tetragonal Hf2Ge [I4/mcm] ((001) biaxial strain, ε_∥ = +2.4%, ε_⊥ = 0) was studied in DFT-PBEsol (remark: doubtful: the k-mesh, or the interpolation on it, may be too coarse), where its N(E) within ~0.2 eV of E_F equals 0.361 states/eV per atom. CsCl-type YTl [Pm-3m] was studied in DFT-PBEsol, where its N(E) within ~0.2 eV of E_F equals 0.690 states/eV per atom, its mean Fermi speed equals 3.636 10⁵ m/s, its Voigt–Reuss–Hill shear modulus equals 20.50 GPa, its aggregate Young's modulus Y (VRH) equals 55.55 GPa, its elastic stiffness coefficient c11 equals 74.44 GPa and its elastic stiffness coefficient c12 equals 58.50 GPa. In experiments on K (Im-3m) at ambient pressure, the plasma energy is 3.94 eV (from optical plasma edge, core polarisation neglected). Within DFT-r2SCAN, cubic K [Im-3m] (at p = 1 GPa) is found to have a N(E) within ~0.2 eV of E_F of 0.651 states/eV per atom, a mean Fermi speed of 9.058 10⁵ m/s, a directionally averaged bare plasma frequency of 4.547 eV and a mean ρ_0 × λ over crystal directions of 20.22 10⁻¹⁶ Ω m². Within DFT-r2SCAN, cubic WRuSi [F-43m] (remark: doubtful) is found to have a N(E) within ~0.2 eV of E_F of 0.055 states/eV per atom. tetragonal Ti4CN2 [I4/mmm] (cell parameters taken from Hf4CN2) was studied in DFT-r2SCAN, where its N(E) within ~0.2 eV of E_F equals 0.734 states/eV per atom. Within PW91, body-centered tetragonal In (under +4.5% shear between [001] and [100]) is found to have a N(E) within ~0.2 eV of E_F of 0.459 states/eV per atom, a mean Fermi speed of 14.18 10⁵ m/s, a strain energy per atom of 1.060 meV atom⁻¹ and a shear stress of 0.329 GPa. Within WC, rock-salt CdO (remark: doubtful) is found to have a N(E) within ~0.2 eV of E_F of 0.045 states/eV per atom. Within DFT-PBE, hexagonal Ru3Rh [P-6m2] is found to have a N(E) within ~0.2 eV of E_F of 0.820 states/eV per atom and a mean Fermi speed of 5.520 10⁵ m/s. Within WC, L12 HfRh3 (-3.6% (001) biaxial strain) is found to have a N(E) within ~0.2 eV of E_F of 0.834 states/eV per atom and a mean Fermi speed of 4.610 10⁵ m/s. Within RPBE, cubic ReO3 (remark: doubtful) is found to have a N(E) within ~0.2 eV of E_F of 0.237 states/eV per atom. Within DFT-PBE, tetragonal RuCoSi2 [P4/mmm] is found to have a N(E) within ~0.2 eV of E_F of 0.480 states/eV per atom and a mean Fermi speed of 3.799 10⁵ m/s. δ-TiH2 [Fm-3m] was studied in DFT-PBEsol, where its N(E) within ~0.2 eV of E_F equals 0.563 states/eV per atom and its mean Fermi speed equals 1.943 10⁵ m/s. Within DFT-PBE, rhombohedral TiNbCN [R3m] is found to have a N(E) within ~0.2 eV of E_F of 0.340 states/eV per atom and a mean Fermi speed of 6.423 10⁵ m/s. Within DFT-r2SCAN, rhombohedral RuMo [R-3m] is found to have a N(E) within ~0.2 eV of E_F of 0.969 states/eV per atom, a mean Fermi speed of 5.882 10⁵ m/s, a directionally averaged bare plasma frequency of 8.761 eV, an intraband plasma energy for polarisation parallel to the basal plane of 9.323 eV, an ω_p ∥ c of 7.513 eV and a mean ρ_0 × λ over crystal directions of 4.704 10⁻¹⁶ Ω m². CuZnO2 [I-42d] was studied in DFT-PBEsol, where its N(E) within ~0.2 eV of E_F equals 0.690 states/eV per atom, its spin polarization near E_F equals -37.84 % and its highest spin magnetic moment among all atomic sites equals 0.486 μ_B. BaGa2H2 [P-3m1] was studied in DFT-PBE, where its N(E) within ~0.2 eV of E_F equals 0.059 states/eV per atom. tetragonal Ti2Ag [I4/mmm] was studied in DFT-r2SCAN, where its N(E) within ~0.2 eV of E_F equals 0.587 states/eV per atom, its mean Fermi speed equals 3.716 10⁵ m/s, its directionally averaged bare plasma frequency equals 3.955 eV, its intraband plasma energy for polarisation parallel to the basal plane equals 3.672 eV, its ω_p ∥ c equals 4.467 eV and its mean ρ_0 × λ over crystal directions equals 14.80 10⁻¹⁶ Ω m². rock-salt BP was studied in MS2, where its N(E) within ~0.2 eV of E_F equals 0.362 states/eV per atom, its mean Fermi speed equals 11.11 10⁵ m/s and its ΔE relative to the WZ phase equals 1273 meV atom⁻¹. Within revPBE, trigonal Nb4Si2CN [P-3m1] is found to have a N(E) within ~0.2 eV of E_F of 0.405 states/eV per atom. Within revPBE, antifluorite Mg2Sn [Fm-3m] (at 3 GPa) (remark: doubtful) is found to have a N(E) within ~0.2 eV of E_F of 0.059 states/eV per atom. W3Ag [Cmmm] was studied in WC, where its N(E) within ~0.2 eV of E_F equals 0.627 states/eV per atom and its mean Fermi speed equals 5.293 10⁵ m/s. Within optB88-vdW, cubic CsIn [Fd-3m] (remark: doubtful) is found to have a N(E) within ~0.2 eV of E_F of 0.300 states/eV per atom. Within DFT-PBE, WC-type MoP (-0.5% strain applied along the [11-20] axis) is found to have a N(E) within ~0.2 eV of E_F of 0.401 states/eV per atom, a mean Fermi speed of 6.070 10⁵ m/s, a directionally averaged bare plasma frequency of 5.411 eV, a mean ρ_0 × λ over crystal directions of 11.27 10⁻¹⁶ Ω m², a strain energy per atom of 0.307 meV atom⁻¹ and a σ (uniaxial, tension positive) of -1.389 GPa. Within DFT-PBE, tetragonal HfVGe2 [P4/mmm] (remark: not the ground state) is found to have a N(E) within ~0.2 eV of E_F of 0.891 states/eV per atom, a mean Fermi speed of 2.173 10⁵ m/s, a spin polarization near E_F of 62.08 % and a highest spin magnetic moment among all atomic sites of 0.912 μ_B.